Relaxed structures from a DFT study of these cases:
- a C dangling bond (backed by three Si) with added S near the interface of SiO2 on the polar faces of 4H-SiC
- a C dangling bond (backed by three Si) near the interface of SiO2 on the polar faces of 4H-SiC

They can include metastable forms and reference structures, such as a clean host or a free molecule. Learned potentials proposed many of the starting structures, and made any amorphous part.

A periodic cell (C91H7O63SSi120, charge -1), relaxed in r2SCAN:
282
Lattice="11.0972 0 0 -0.4268 11.089 0 -0.8096 0.6209 25.9901" pbc="T T T"
C 4.053 4.617 0.51
C 4.93 1.627 0.619
C 3.156 7.595 0.634
C 10.855 0.103 0.725
C 0.959 5.301 0.746
C 6.151 6.846 0.705
C 8.264 9.011 0.701
C 2.31 10.559 0.72
C 7.957 1.037 0.753
C 10.017 3.029 0.785
C 7.028 3.877 0.788
C 9.165 6.043 0.81
C 0.175 8.271 0.799
C 5.295 9.8 0.769
C 1.899 2.368 0.877
Si 3.624 2.884 1.245
Si 2.743 5.827 1.179
Si 6.587 2.163 1.349
Si 5.729 5.112 1.292
Si 4.866 8.069 1.321
Si 1.889 8.814 1.318
Si 7.026 10.313 1.258
Si 4.022 11.038 1.33
Si 1.459 0.65 1.378
Si 0.611 3.56 1.377
Si 8.738 4.29 1.39
Si -0.237 6.571 1.442
Si 7.845 7.306 1.354
Si 9.979 9.494 1.356
Si 9.637 1.352 1.486
C 2.743 5.83 3.136
C 6.586 2.144 3.244
C 3.629 2.89 3.189
C 5.722 5.102 3.203
C 7.865 7.311 3.24
C 4.869 8.063 3.213
C 1.896 8.798 3.221
C 7.025 10.303 3.189
C 4.027 11.028 3.226
C 1.461 0.647 3.273
C 9.603 1.378 3.33
C 0.604 3.617 3.279
C 8.729 4.345 3.271
C -0.244 6.57 3.298
C 9.992 9.515 3.251
Si 3.179 1.169 3.849
Si 2.333 4.113 3.821
Si 4.441 6.331 3.821
Si 1.486 7.064 3.841
Si 6.581 8.565 3.83
Si 6.161 0.421 3.851
Si 0.209 1.892 3.913
Si 8.295 2.621 3.885
Si 5.307 3.379 3.853
Si 10.435 4.838 3.899
Si 7.431 5.584 3.853
Si 9.57 7.803 3.886
Si 3.597 9.301 3.85
Si 0.611 10.017 3.877
Si 8.721 10.745 3.889
C 2.339 4.119 5.742
C 4.449 6.338 5.733
C 1.486 7.068 5.747
C 6.582 8.56 5.737
C 6.163 0.411 5.754
C 3.18 1.165 5.763
C 0.197 1.892 5.798
C 8.293 2.624 5.774
C 5.312 3.377 5.758
C 10.434 4.848 5.783
C 7.436 5.591 5.752
C 9.576 7.806 5.775
C 3.6 9.298 5.756
C 0.614 10.019 5.779
C 8.719 10.749 5.779
Si 1.477 0.662 6.399
Si 9.576 1.39 6.383
Si 6.582 2.132 6.378
Si 3.609 2.886 6.385
Si 0.634 3.624 6.381
Si 8.721 4.356 6.374
Si 5.725 5.107 6.364
Si 2.756 5.838 6.379
Si -0.224 6.576 6.371
Si 7.858 7.323 6.362
Si 4.877 8.063 6.367
Si 1.901 8.792 6.386
Si 10.004 9.527 6.399
Si 7.009 10.273 6.391
Si 4.031 11.02 6.386
C 7.857 7.331 8.244
C 1.475 0.668 8.297
C 9.574 1.389 8.263
C 6.579 2.124 8.267
C 3.61 2.883 8.292
C 0.64 3.627 8.266
C 8.726 4.355 8.258
C 5.723 5.111 8.252
C 2.755 5.841 8.285
C -0.217 6.582 8.254
C 4.882 8.063 8.269
C 1.903 8.795 8.283
C 10.007 9.534 8.289
C 7.011 10.278 8.29
C 4.031 11.018 8.29
Si 6.988 3.856 8.843
Si 9.158 6.113 8.832
Si 7.871 0.916 8.918
Si 4.879 1.65 8.94
Si 1.906 2.4 8.927
Si 10.035 3.105 8.855
Si 4.029 4.607 8.92
Si 1.048 5.346 8.913
Si 6.16 6.831 8.892
Si 3.185 7.565 8.918
Si 0.194 8.301 8.905
Si 8.293 9.045 8.907
Si 5.305 9.783 8.922
Si 2.328 10.521 8.917
Si -0.667 11.265 8.911
C 10.048 3.096 10.72
C 6.982 3.849 10.698
C 9.159 6.121 10.685
C 7.876 0.923 10.834
C 1.905 2.41 10.838
C 4.035 4.611 10.832
C 1.048 5.345 10.828
C 6.163 6.832 10.794
C 3.19 7.57 10.829
C 0.191 8.297 10.801
C 8.293 9.046 10.806
C 5.307 9.785 10.831
C 2.325 10.525 10.81
C -0.67 11.275 10.808
C 4.878 1.651 10.875
Si 8.729 4.356 11.112
Si 1.47 0.676 11.417
Si 5.768 5.094 11.397
Si -0.261 6.563 11.407
Si 7.879 7.301 11.398
Si 1.894 8.801 11.428
Si 10.011 9.544 11.406
Si 7.018 10.281 11.447
Si 9.585 1.427 11.46
Si 6.603 2.164 11.459
Si 3.599 2.902 11.505
Si 0.601 3.623 11.463
Si 2.762 5.846 11.461
Si 4.899 8.062 11.47
Si 4.019 10.999 11.484
C 8.737 4.341 12.838
C 1.476 0.679 13.276
C 5.813 5.083 13.28
C -0.288 6.538 13.313
C 7.898 7.274 13.298
C 1.877 8.8 13.307
C 10.015 9.562 13.279
C 7.019 10.282 13.337
C 9.584 1.456 13.443
C 6.618 2.179 13.396
C 0.564 3.629 13.42
C 2.782 5.863 13.368
C 4.917 8.059 13.415
C 4.018 10.983 13.408
C 3.582 2.923 13.472
Si 7.634 5.441 13.812
Si 8.354 2.882 13.896
Si 10.193 4.796 13.865
Si 4.553 6.303 13.931
Si 1.419 7.076 13.909
Si 9.593 7.819 13.864
Si 0.616 10.049 13.901
Si 8.727 10.782 13.94
Si 6.167 0.429 13.974
Si 3.163 1.149 13.973
Si 0.227 1.877 14.002
Si 5.347 3.416 13.974
Si 2.248 4.199 14.049
Si 6.659 8.531 13.975
Si 3.557 9.221 14.043
C 8.717 4.411 15.163
H 1.259 7.15 15.356
O 9.533 7.956 15.497
O 0.67 10.219 15.549
O 6.053 0.425 15.59
O 2.962 1.027 15.606
O 5.512 3.632 15.607
O 4.795 6.174 15.562
O 6.983 8.573 15.61
O 8.73 10.53 15.573
O 0.44 1.669 15.664
O 2 4.491 15.664
O 3.336 8.954 15.664
Si 8.48 9.021 16.145
Si 1.536 0.55 16.239
H 8.697 4.452 16.249
Si 5.191 4.925 16.531
Si 6.224 0.755 17.149
H 10.414 1.794 17.066
Si 2.404 5.148 17.099
O 2.453 6.764 17.099
Si 3.091 8.26 17.126
O 7.455 1.79 17.292
O 3.884 4.583 17.417
O 4.891 1.471 17.741
O 6.28 5.3 17.656
O 8.745 8.985 17.712
O 4.549 8.194 17.806
O 1.232 11.512 17.839
O 10.025 1.556 17.919
O 6.077 10.419 17.883
O 2.105 9.121 18.078
O 1.496 4.593 18.311
Si 8.612 2.161 18.364
O 8.711 3.786 18.495
O 8.939 6.503 18.669
Si 5.577 9.086 18.666
Si 8.389 8.006 18.946
Si 1.492 10.337 18.959
Si 4.565 2.228 19.143
O 6.778 8.083 19.065
O 3.004 2.618 19.259
Si 5.893 5.053 19.256
O 5.503 3.496 19.403
Si 8.709 5.094 19.456
Si 1.892 3.719 19.636
O 8.177 1.433 19.739
H 4.841 5.945 19.731
O 0.079 10.006 19.652
O 4.853 9.573 20.01
O 7.242 5.247 20.128
O 0.539 3.001 20.156
O 2.515 10.69 20.185
O 4.978 1.179 20.287
O 9.052 8.601 20.276
O 9.832 4.901 20.586
Si 4.065 10.792 20.706
O 2.447 4.682 20.84
Si -0.99 9.696 20.828
Si -0.503 3.627 21.246
Si 8.693 1.177 21.251
O 9.296 11.012 21.295
O 9.517 2.516 21.651
O 1.015 6.703 21.718
Si 1.663 5.274 22.145
O -0.237 9.018 22.082
O 7.375 0.906 22.152
O 4.528 10.72 22.254
O 0.425 4.238 22.433
Si 0.159 7.612 22.757
Si 5.675 11.558 23.072
O 9.909 6.789 23.183
O 2.571 5.561 23.445
O 5.385 1.682 23.815
O 1.125 7.845 24.032
O 9.503 1.838 24.149
O 8.894 4.42 24.088
O 2.874 1.34 24.183
O 4.075 3.681 24.174
O 5.065 5.948 24.337
O 3.912 8.133 24.278
O 6.63 8.241 24.264
O 2.316 10.021 24.341
O 8.753 10.24 24.344
O 6.211 10.673 24.299
O -0.001 11.188 24.258
Si 9.535 5.889 24.478
Si 3.638 5.14 24.602
Si 4.136 2.186 24.702
Si 5.301 7.475 24.826
Si 2.408 8.492 24.769
Si 7.318 9.635 24.832
Si 1.5 11.31 24.846
Si 9.633 11.57 24.829
Si 8.859 3.068 25.024
S 0.862 3.158 25.077
O -0.174 5.945 25.32
O 8.388 6.675 25.338
O 7.431 2.174 25.376
H 6.253 4.48 25.684
H -0.66 8.835 25.694
H 4.449 10.423 25.666

A periodic cell (C91H7O63SSi120, charge +1), relaxed in r2SCAN:
282
Lattice="11.0972 0 0 -0.4268 11.089 0 -0.8096 0.6209 25.9901" pbc="T T T"
C 4.067 4.64 0.494
C 4.919 1.637 0.646
C 3.16 7.626 0.62
C 10.83 0.1 0.73
C 7.928 1.033 0.742
C 1.926 2.433 0.71
C 0.977 5.253 0.709
C 6.15 6.861 0.697
C 8.264 9.018 0.694
C 2.296 10.581 0.74
C 9.996 3.016 0.76
C 7.018 3.881 0.778
C 9.184 6.043 0.795
C 0.18 8.271 0.79
C 5.285 9.813 0.767
Si 2.764 5.851 1.175
Si 3.668 2.933 1.268
Si 5.738 5.134 1.297
Si 7.846 7.313 1.341
Si 4.87 8.083 1.33
Si 1.884 8.817 1.341
Si 7.015 10.31 1.265
Si 1.408 0.646 1.373
Si 6.582 2.172 1.368
Si 0.531 3.572 1.434
Si 8.72 4.3 1.383
Si -0.242 6.574 1.427
Si 9.969 9.483 1.369
Si 4.023 11.044 1.358
Si 9.605 1.34 1.49
C 2.747 5.838 3.119
C 1.459 0.674 3.24
C 6.584 2.147 3.243
C 3.623 2.899 3.174
C 5.725 5.108 3.194
C 7.875 7.308 3.221
C 4.872 8.068 3.209
C 1.899 8.804 3.221
C 9.995 9.514 3.245
C 7.024 10.304 3.182
C 4.025 11.032 3.231
C 9.592 1.376 3.321
C 0.613 3.592 3.27
C 8.732 4.345 3.252
C -0.219 6.556 3.272
Si 2.343 4.124 3.83
Si 4.448 6.338 3.827
Si 6.587 8.563 3.834
Si 6.163 0.422 3.864
Si 3.182 1.175 3.857
Si 0.194 1.878 3.932
Si 8.29 2.623 3.894
Si 5.312 3.387 3.861
Si 10.431 4.84 3.898
Si 7.434 5.588 3.856
Si 1.495 7.069 3.85
Si 9.577 7.797 3.883
Si 3.603 9.303 3.865
Si 0.612 10.02 3.876
Si 8.715 10.739 3.897
C 5.31 3.378 5.75
C 2.337 4.122 5.731
C 7.44 5.59 5.741
C 4.449 6.339 5.725
C 1.489 7.07 5.74
C 6.587 8.559 5.729
C 6.164 0.411 5.751
C 3.178 1.169 5.753
C 0.195 1.89 5.794
C 8.293 2.626 5.768
C 10.439 4.844 5.766
C 9.583 7.801 5.761
C 3.603 9.3 5.754
C 0.618 10.028 5.764
C 8.719 10.748 5.773
Si 1.478 0.664 6.409
Si 9.572 1.388 6.394
Si 6.582 2.132 6.385
Si 3.609 2.889 6.393
Si 0.635 3.623 6.388
Si 8.722 4.355 6.379
Si 5.727 5.109 6.369
Si 2.759 5.842 6.387
Si -0.219 6.575 6.375
Si 7.862 7.322 6.365
Si 4.881 8.063 6.374
Si 1.904 8.795 6.391
Si 10.007 9.527 6.4
Si 7.01 10.271 6.399
Si 4.032 11.022 6.394
C 8.728 4.356 8.249
C 5.724 5.111 8.246
C -0.215 6.58 8.245
C 7.86 7.331 8.236
C 1.476 0.668 8.291
C 9.573 1.389 8.259
C 6.579 2.125 8.262
C 3.61 2.884 8.285
C 0.641 3.626 8.259
C 2.756 5.84 8.279
C 4.884 8.063 8.264
C 1.903 8.796 8.276
C 10.009 9.533 8.279
C 7.011 10.277 8.286
C 4.031 11.02 8.285
Si 6.99 3.857 8.845
Si 9.159 6.113 8.834
Si 7.871 0.915 8.924
Si 4.88 1.65 8.945
Si 1.907 2.399 8.932
Si 10.036 3.104 8.858
Si 4.031 4.608 8.924
Si 1.05 5.345 8.917
Si 6.162 6.831 8.896
Si 3.186 7.565 8.921
Si 0.195 8.3 8.907
Si 8.294 9.044 8.909
Si 5.306 9.783 8.927
Si 2.328 10.521 8.922
Si -0.667 11.264 8.915
C 10.048 3.095 10.716
C 6.982 3.848 10.693
C 9.159 6.12 10.68
C 7.876 0.922 10.83
C 1.905 2.409 10.833
C 4.035 4.609 10.827
C 1.048 5.343 10.823
C 6.164 6.83 10.79
C 3.19 7.569 10.824
C 0.191 8.295 10.794
C 8.294 9.045 10.801
C 5.307 9.784 10.828
C 2.324 10.524 10.806
C -0.67 11.274 10.803
C 4.878 1.65 10.87
Si 8.729 4.355 11.114
Si 1.47 0.675 11.42
Si 5.769 5.093 11.4
Si -0.261 6.561 11.409
Si 7.879 7.3 11.401
Si 1.894 8.799 11.428
Si 10.011 9.543 11.407
Si 7.018 10.279 11.45
Si 9.584 1.426 11.463
Si 6.603 2.164 11.46
Si 3.599 2.9 11.507
Si 0.601 3.622 11.466
Si 2.762 5.845 11.462
Si 4.899 8.061 11.473
Si 4.019 10.998 11.487
C 8.736 4.34 12.837
C 1.475 0.677 13.275
C 5.813 5.081 13.279
C -0.288 6.535 13.309
C 7.898 7.272 13.296
C 1.875 8.797 13.301
C 10.014 9.559 13.275
C 7.019 10.28 13.336
C 9.583 1.454 13.438
C 6.617 2.177 13.391
C 0.563 3.626 13.417
C 2.781 5.86 13.365
C 4.917 8.056 13.415
C 4.017 10.981 13.406
C 3.582 2.92 13.466
Si 7.634 5.439 13.813
Si 8.353 2.88 13.895
Si 10.193 4.794 13.865
Si 4.552 6.3 13.933
Si 1.418 7.073 13.907
Si 9.594 7.817 13.864
Si 0.616 10.045 13.899
Si 8.727 10.78 13.94
Si 6.167 0.428 13.971
Si 3.162 1.147 13.973
Si 0.224 1.874 14.005
Si 5.345 3.412 13.973
Si 2.247 4.195 14.044
Si 6.66 8.528 13.978
Si 3.554 9.218 14.042
C 8.716 4.408 15.162
H 1.257 7.147 15.354
O 9.537 7.954 15.495
O 0.67 10.213 15.546
O 6.055 0.432 15.586
O 2.959 1.028 15.605
O 5.506 3.623 15.605
O 4.79 6.165 15.563
O 6.988 8.571 15.611
O 8.733 10.53 15.573
O 0.429 1.661 15.666
O 2.002 4.48 15.659
O 3.322 8.949 15.66
Si 8.487 9.02 16.144
Si 1.532 0.546 16.234
H 8.697 4.449 16.247
Si 5.186 4.915 16.531
Si 6.23 0.744 17.146
H 10.409 1.744 17.107
Si 2.401 5.137 17.092
O 2.438 6.753 17.1
Si 3.078 8.248 17.118
O 7.455 1.784 17.309
O 3.88 4.576 17.423
O 6.281 5.281 17.658
O 8.759 8.982 17.713
O 4.897 1.446 17.758
O 4.544 8.175 17.782
O 1.222 11.504 17.837
O 6.094 10.402 17.864
O 10.02 1.527 17.967
O 2.093 9.105 18.08
O 1.489 4.571 18.303
Si 8.608 2.158 18.378
O 8.731 3.781 18.502
Si 5.583 9.063 18.627
O 8.957 6.498 18.681
Si 8.393 7.999 18.937
Si 1.48 10.327 18.949
O 6.782 8.063 19.045
Si 4.571 2.214 19.15
O 3.005 2.596 19.269
Si 5.892 5.041 19.255
O 5.5 3.485 19.421
Si 8.71 5.09 19.456
Si 1.896 3.701 19.618
H 4.845 5.937 19.734
O 0.069 10.021 19.671
O 8.153 1.47 19.776
O 4.854 9.553 19.97
O 7.244 5.236 20.13
O 0.55 2.996 20.183
O 2.506 10.67 20.179
O 4.971 1.166 20.31
O 9.043 8.595 20.282
O 9.823 4.894 20.609
Si 4.063 10.761 20.664
O 2.456 4.679 20.821
Si 10.081 9.705 20.822
Si -0.501 3.625 21.25
Si 8.672 1.192 21.273
O 9.248 11.003 21.324
O 9.54 2.504 21.706
O 1.082 6.749 21.716
Si 1.689 5.293 22.106
O -0.26 9.035 22.101
O 7.35 0.962 22.213
O 4.535 10.645 22.217
O 0.435 4.273 22.442
Si 0.208 7.645 22.739
Si 5.634 11.505 23.052
O 10.017 6.743 23.202
O 2.587 5.548 23.435
O 5.194 1.508 23.851
O 8.839 4.412 24.08
O 1.137 7.895 24.056
O 9.542 1.894 24.23
O 4.142 3.692 24.2
O 5.084 5.979 24.314
O 3.936 8.184 24.269
O 6.687 8.203 24.288
O 2.366 10.111 24.323
O 8.748 10.254 24.333
O 6.199 10.636 24.285
O -0.017 11.271 24.301
O 2.608 1.588 24.36
Si 9.594 5.819 24.434
Si 3.676 5.164 24.576
Si 4.088 2.208 24.752
Si 5.313 7.499 24.819
Si 2.438 8.553 24.758
Si 7.32 9.629 24.827
Si 9.592 11.569 24.848
Si 1.475 11.307 24.887
Si 8.737 3.065 25.018
S 0.981 3.374 25.029
O 7.339 2.18 25.345
O -0.055 5.553 25.296
O 8.619 6.737 25.347
H 6.23 4.482 25.674
H -0.65 8.847 25.685
H 4.452 10.444 25.663

A periodic cell (C91H7O63SSi120, charge +2, net moment 1 μB), relaxed in r2SCAN:
282
Lattice="11.0972 0 0 -0.4268 11.089 0 -0.8096 0.6209 25.9901" pbc="T T T"
C 4.053 4.63 0.491
C 4.928 1.623 0.629
C 3.158 7.605 0.622
C 10.84 0.101 0.738
C 7.945 1.029 0.737
C 1.869 2.399 0.706
C 0.956 5.291 0.721
C 6.151 6.851 0.687
C 8.265 9.016 0.687
C 2.314 10.552 0.729
C 9.999 3.033 0.776
C 7.02 3.877 0.772
C 9.171 6.056 0.801
C 0.175 8.276 0.79
C 5.291 9.802 0.761
Si 3.678 2.911 1.237
Si 2.748 5.846 1.176
Si 5.734 5.127 1.288
Si 7.84 7.314 1.345
Si 4.868 8.072 1.319
Si 1.887 8.801 1.332
Si 7.02 10.306 1.258
Si 4.03 11.029 1.348
Si 1.437 0.606 1.37
Si 6.59 2.167 1.355
Si 0.543 3.601 1.42
Si 8.719 4.31 1.385
Si -0.247 6.585 1.437
Si 9.968 9.483 1.365
Si 9.618 1.347 1.491
C 3.606 2.89 3.148
C 2.74 5.834 3.122
C 1.46 0.669 3.237
C 6.583 2.144 3.234
C 5.718 5.104 3.187
C 7.866 7.311 3.226
C 4.869 8.064 3.204
C 1.896 8.799 3.219
C 9.991 9.514 3.246
C 7.023 10.303 3.179
C 4.026 11.027 3.225
C 9.592 1.378 3.322
C 0.607 3.601 3.268
C 8.725 4.348 3.256
C -0.233 6.564 3.284
Si 3.18 1.167 3.847
Si 5.306 3.384 3.84
Si 2.333 4.124 3.823
Si 4.441 6.336 3.819
Si 1.488 7.067 3.848
Si 6.581 8.564 3.83
Si 6.162 0.419 3.855
Si 0.194 1.883 3.92
Si 8.288 2.625 3.888
Si 10.426 4.844 3.897
Si 7.427 5.589 3.851
Si 9.569 7.8 3.885
Si 3.599 9.298 3.856
Si 0.608 10.015 3.87
Si 8.713 10.741 3.892
C 6.162 0.41 5.747
C 3.177 1.167 5.748
C 5.303 3.375 5.737
C 2.336 4.119 5.729
C 7.435 5.59 5.741
C 4.446 6.338 5.722
C 1.486 7.068 5.741
C 6.583 8.559 5.729
C 0.194 1.89 5.79
C 8.29 2.625 5.766
C 10.435 4.844 5.769
C 9.578 7.803 5.765
C 3.601 9.298 5.75
C 0.615 10.026 5.763
C 8.716 10.749 5.772
Si 1.476 0.663 6.401
Si 9.571 1.389 6.386
Si 6.578 2.13 6.375
Si 3.606 2.885 6.385
Si 0.632 3.623 6.382
Si 8.719 4.355 6.373
Si 5.722 5.106 6.359
Si 2.757 5.84 6.381
Si -0.222 6.575 6.372
Si 7.858 7.322 6.361
Si 4.878 8.062 6.368
Si 1.903 8.793 6.385
Si 10.004 9.527 6.396
Si 7.008 10.271 6.393
Si 4.031 11.019 6.386
C 8.725 4.355 8.249
C 5.721 5.109 8.242
C -0.217 6.58 8.247
C 7.857 7.33 8.236
C 1.475 0.668 8.289
C 9.572 1.389 8.259
C 6.575 2.124 8.258
C 3.608 2.882 8.283
C 0.639 3.626 8.26
C 2.754 5.839 8.277
C 4.881 8.062 8.262
C 1.902 8.795 8.275
C 10.007 9.534 8.28
C 7.009 10.277 8.284
C 4.029 11.018 8.283
Si 6.987 3.853 8.841
Si 9.159 6.113 8.831
Si 7.87 0.913 8.921
Si 4.879 1.647 8.943
Si 1.907 2.397 8.93
Si 10.034 3.104 8.858
Si 4.03 4.604 8.921
Si 1.05 5.344 8.917
Si 6.16 6.828 8.892
Si 3.186 7.563 8.919
Si 0.196 8.298 8.906
Si 8.294 9.043 8.907
Si 5.305 9.78 8.924
Si 2.329 10.519 8.919
Si -0.666 11.263 8.914
C 10.049 3.093 10.721
C 6.979 3.847 10.691
C 9.158 6.121 10.679
C 7.875 0.922 10.829
C 1.904 2.41 10.833
C 4.034 4.609 10.826
C 1.048 5.343 10.824
C 6.162 6.83 10.787
C 3.189 7.568 10.823
C 0.19 8.296 10.795
C 8.293 9.045 10.8
C 5.306 9.784 10.826
C 2.324 10.524 10.805
C -0.671 11.275 10.803
C 4.876 1.65 10.869
Si 8.72 4.363 11.113
Si 1.467 0.678 11.423
Si 5.764 5.096 11.401
Si -0.264 6.564 11.413
Si 7.874 7.303 11.403
Si 1.891 8.802 11.434
Si 10.007 9.545 11.412
Si 9.58 1.427 11.472
Si 6.6 2.166 11.465
Si 3.597 2.904 11.514
Si 0.599 3.625 11.474
Si 2.759 5.848 11.468
Si 4.896 8.064 11.477
Si 7.014 10.281 11.453
Si 4.016 11 11.492
C 8.747 4.329 12.837
C 1.478 0.676 13.275
C 5.819 5.077 13.276
C -0.285 6.533 13.312
C 7.902 7.266 13.295
C 1.878 8.795 13.305
C 10.017 9.557 13.277
C 7.021 10.277 13.336
C 9.586 1.45 13.441
C 6.62 2.174 13.393
C 0.568 3.625 13.419
C 2.785 5.859 13.368
C 4.921 8.054 13.412
C 4.019 10.978 13.407
C 3.585 2.92 13.47
Si 7.634 5.439 13.819
Si 8.352 2.878 13.905
Si 10.195 4.795 13.874
Si 4.554 6.301 13.941
Si 1.42 7.074 13.918
Si 9.594 7.817 13.872
Si 0.616 10.047 13.908
Si 6.167 0.426 13.983
Si 3.163 1.148 13.981
Si 0.227 1.875 14.015
Si 5.347 3.413 13.983
Si 6.66 8.528 13.985
Si 8.727 10.778 13.95
Si 2.248 4.198 14.06
Si 3.556 9.217 14.053
C 8.713 4.412 15.163
H 1.258 7.147 15.364
O 9.535 7.953 15.499
O 6.054 0.425 15.593
O 2.962 1.026 15.608
O 5.517 3.63 15.608
O 4.801 6.166 15.563
O 6.99 8.568 15.612
O 0.671 10.217 15.55
O 8.733 10.526 15.577
O 0.439 1.666 15.668
O 1.994 4.488 15.667
O 3.332 8.943 15.663
Si 1.537 0.548 16.247
H 8.69 4.455 16.248
Si 8.486 9.018 16.157
Si 5.192 4.919 16.541
H 10.427 1.782 17.112
Si 2.402 5.141 17.107
O 2.448 6.756 17.099
Si 3.091 8.25 17.132
Si 6.233 0.745 17.157
O 7.464 1.782 17.297
O 3.881 4.573 17.417
O 6.283 5.293 17.662
O 8.758 8.982 17.721
O 4.9 1.457 17.754
O 4.554 8.182 17.797
O 1.23 11.512 17.844
O 6.094 10.405 17.876
O 10.028 1.539 17.959
O 2.105 9.116 18.077
O 1.495 4.578 18.319
Si 8.614 2.165 18.369
O 8.727 3.788 18.487
O 8.96 6.498 18.678
Si 5.588 9.069 18.653
Si 8.399 7.997 18.95
Si 1.492 10.331 18.957
O 6.788 8.068 19.063
Si 4.578 2.221 19.152
O 3.014 2.604 19.275
Si 5.899 5.049 19.263
O 5.508 3.492 19.415
Si 8.715 5.09 19.455
Si 1.9 3.702 19.635
H 4.848 5.942 19.74
O 0.081 10.008 19.661
O 8.164 1.473 19.765
O 4.862 9.561 19.998
O 7.252 5.24 20.134
O 0.554 2.988 20.187
O 2.515 10.682 20.185
O 4.988 1.172 20.305
O 9.059 8.588 20.29
O 9.829 4.882 20.602
Si 4.069 10.776 20.68
O 2.451 4.677 20.845
Si -0.998 9.7 20.819
Si 8.691 1.184 21.256
Si -0.502 3.615 21.252
O 9.275 11.006 21.303
O 9.542 2.496 21.715
O 1.05 6.733 21.723
Si 1.666 5.286 22.122
O -0.243 9.045 22.103
O 7.386 0.932 22.203
O 4.526 10.688 22.24
O 0.423 4.255 22.454
Si 0.176 7.638 22.74
Si 5.657 11.534 23.047
O 9.949 6.778 23.179
O 2.543 5.542 23.471
O 5.311 1.626 23.813
O 8.821 4.451 24.102
O 1.102 7.855 24.063
O 4.032 3.676 24.206
O 2.74 1.451 24.303
O 9.663 1.978 24.282
O 5.101 5.948 24.312
O 3.91 8.111 24.264
O 6.658 8.235 24.263
O 2.351 10.034 24.307
O 8.727 10.315 24.326
O 6.179 10.663 24.301
O 0.002 11.276 24.309
Si 9.551 5.884 24.447
Si 3.674 5.174 24.573
Si 4.129 2.181 24.723
Si 5.316 7.484 24.805
Si 2.415 8.491 24.754
Si 7.308 9.65 24.819
Si 1.51 11.261 24.868
Si 9.614 11.589 24.857
Si 8.753 3.108 25.034
S 0.925 3.251 25.019
O 7.403 2.151 25.341
O -0.125 5.708 25.298
O 8.523 6.766 25.345
H 6.24 4.486 25.668
H -0.658 8.841 25.685
H 4.453 10.429 25.657
